First-principles data

DFT-r2SCAN run on Zr8Ta (No. 139) finished: unscreened plasma energy of free electrons = 5.17 eV, least unscreened plasma energy over polarisations = 5.10 eV, lowest plasmon = 8.23 eV, plasmonic quality −ε1/ε2 at 633 nm = 0.34, sunlight absorbed by an opaque piece = 36 %, daylight through a 10 nm film = 25 %
DFT-r2SCAN run on CaYPd5P2 (No. 123) finished: unscreened plasma energy of free electrons = 3.09 eV, least unscreened plasma energy over polarisations = 2.32 eV, lowest plasmon = 12.04 eV, plasmonic quality −ε1/ε2 at 633 nm = 0.22, sunlight absorbed by an opaque piece = 42 %, daylight through a 10 nm film = 24 %
r2SCAN+rVV10 run on AuBi2Sb2 (No. 12) finished: unscreened plasma energy of free electrons = 8.11 eV, least unscreened plasma energy over polarisations = 7.42 eV, lowest plasmon = 15.05 eV, plasmonic quality −ε1/ε2 at 633 nm = 2.9, sunlight absorbed by an opaque piece = 10 %, daylight through a 10 nm film = 19 %
DFT-r2SCAN run on Ti2Ag (No. 139) finished: unscreened plasma energy of free electrons = 3.95 eV, least unscreened plasma energy over polarisations = 3.67 eV, lowest plasmon = 11.07 eV, plasmonic quality −ε1/ε2 at 633 nm = 0.04, sunlight absorbed by an opaque piece = 40 %, daylight through a 10 nm film = 16 %
DFT-r2SCAN run on ScHfAu (C2/m) finished: unscreened plasma energy of free electrons = 3.25 eV, least unscreened plasma energy over polarisations = 2.21 eV, lowest plasmon = 13.39 eV, plasmonic quality −ε1/ε2 at 633 nm = 0.08, sunlight absorbed by an opaque piece = 43 %, daylight through a 10 nm film = 28 %
r2SCAN+rVV10 run on CsRb2Ag2Cl7 (No. 139) finished: unscreened plasma energy of free electrons = 2.43 eV, least unscreened plasma energy over polarisations = 0.23 eV, lowest plasmon = 1.81 eV, width of clear window above plasmon = 3.87 eV, sunlight absorbed by an opaque piece = 61 %, daylight through a 10 nm film = 92 %
DFT-r2SCAN run on ScTiIrGa (P4mm) finished: unscreened plasma energy of free electrons = 3.49 eV, least unscreened plasma energy over polarisations = 3.32 eV, lowest plasmon = 14.86 eV, sunlight absorbed by an opaque piece = 45 %, daylight through a 10 nm film = 21 %, width of hyperbolic range = 0.00 eV
DFT-r2SCAN run on SrZn3In (No. 107) finished: unscreened plasma energy of free electrons = 6.01 eV, lowest plasmon = 11.12 eV, plasmonic quality −ε1/ε2 at 633 nm = 0.42, sunlight absorbed by an opaque piece = 32 %, daylight through a 10 nm film = 26 %, width of hyperbolic range = 0.00 eV
r2SCAN+rVV10 run on La2PbSe (No. 141) finished: unscreened plasma energy of free electrons = 1.56 eV, lowest plasmon = 10.85 eV, sunlight absorbed by an opaque piece = 60 %, daylight through a 10 nm film = 42 %, width of hyperbolic range = 0.00 eV, mean interband ε2 from 800 to 2500 nm = 18
DFT-r2SCAN run on AuGe (P63/mmc) finished: unscreened plasma energy of free electrons = 7.55 eV, least unscreened plasma energy over polarisations = 7.27 eV, lowest plasmon = 12.62 eV, plasmonic quality −ε1/ε2 at 633 nm = 0.94, sunlight absorbed by an opaque piece = 24 %, daylight through a 10 nm film = 17 %
DFT-r2SCAN run on MnAu3Zn4 (No. 139) finished: unscreened plasma energy of free electrons = 7.20 eV, least unscreened plasma energy over polarisations = 6.41 eV, lowest plasmon = 11.48 eV, plasmonic quality −ε1/ε2 at 633 nm = 0.29, sunlight absorbed by an opaque piece = 31 %, daylight through a 10 nm film = 22 %
DFT-r2SCAN run on Li4PdCd (Cmcm) finished: unscreened plasma energy of free electrons = 5.72 eV, least unscreened plasma energy over polarisations = 5.00 eV, lowest plasmon = 6.64 eV, plasmonic quality −ε1/ε2 at 633 nm = 2.3, sunlight absorbed by an opaque piece = 21 %, daylight through a 10 nm film = 51 %